First-principles data

Task: estimate the DFT-PBEsol result for a (110)-oriented film of PdPtMo (approximately 11 Å thick, indexed in the unit cell of the ordered structure).
Answer: density of states within about 0.2 eV of the Fermi energy 0.871 states/eV per atom

Task: estimate the HSE06+D3(BJ) result for the neutral Vac_Ga defect (next to 1 Ga and 3 Se) in Ga2SeS in R-3m, rhombohedral (32-atom supercell).
Answer: calculated largest spacing between adjacent energy levels near the Fermi level 1.015 eV and calculated energy gap between occupied and unoccupied states 0.000 eV

Q: What does r²SCAN+D3(BJ) give for the Ga_Sn defect in Sn3HfS7Se in R3m, rhombohedral (site fraction 1/12)?
A: The ΔE_sub is 0.89 eV.

Task: estimate the DFT-r2SCAN result for GaSeTe in P1, triclinic.
Answer: V/N 28.1 Å3/atom

Q: What does SCAN+rVV10 give for Al4Rh3Ru in Pmmm, orthorhombic?
A: The density of states within about 0.4 eV of the Fermi energy is 0.172 states/eV per atom.

Q: What does DFT-r2SCAN give for the (010) surface of SrMg5In6 in Cmmm (21.2 Å film)?
A: The γ_surf is 0.74 J m⁻².

Task: estimate the DFT-HSE06 result for the neutral Vac_N defect in SnY2N in R-3m, rhombohedral (28-atom simulation cell, with respect to the elemental phases) (remark: doubtful: it includes the strain energy of another functional's geometry).
Answer: E_f 4.49 eV

Task: estimate the DFT-HSE06 result for a (100)-oriented NiSr2O3Cl surface in P4/nmm, tetragonal (d_slab = 7.6 Å) (remark: doubtful: it includes the strain energy of another functional's geometry).
Answer: γ_surf 0.67 J m⁻²

Task: estimate the DFT-r2SCAN result for NbTa3Pb2Ba2O12 in I4mm, tetragonal.
Answer: V/N 13.6 Å3/atom

Q: What does r²SCAN+D4 give for the (11-20) surface of InGa2AlO6 in R-3 (7.8 Å film)?
A: The electron affinity χ is 4.83 eV.

Q: What does DFT-HSE06 give for the neutral Vac_Sc defect (next to 2 C and 1 O) in Sc8C3O in R-3m, rhombohedral (48-atom simulation cell, with respect to the elemental phases) (remark: doubtful: it includes the strain energy of another functional's geometry)?
A: The E_f is 3.05 eV.

Q: What does OFR2 give for a neutral Pt-on-Fe antisite in TaFePt2 in I4/mmm (36-atom cell)?
A: The density of states within about 0.4 eV of the Fermi energy is 0.548 states/eV per atom, the near-EF spin polarization is -42.05 %, the total spin moment per cell is 18.76 Bohr magnetons and the max. atomic spin moment ms is 2.482 Bohr magnetons.